Simulation summary

PBEsol gives a substitutional Si impurity at the P site in Al2NP in P3m1, No. 156 (x_Si = 11.1%) (remark: doubtful) a net spin moment of the cell of 0.259 μB and a largest spin moment on one atom of 0.036 μB.
PBE predicts that Y2ClF in R3m, No. 160 has a lattice constant a of 3.732 Å, a lattice constant c of 24.18 Å, a density of 3.968 g/cm³, a mean distance to the nearest neighbour of 2.577 Å and a shortest distance between two atoms of 2.339 Å.